Formula; Symmetry; Functional; Result
monoclinic Sr2FeF6 (strontium iron fluoride); P2_1/c, No. 14; HSE06; largest magnitude of the magnetisation integrated over one Fe-centred atomic sphere 3.42 μB
monoclinic Fr2Cu2F7 (francium copper fluoride); C2/m, No. 12; HSE06; largest magnitude of the magnetisation integrated over one Cu-centred atomic sphere 0.48 μB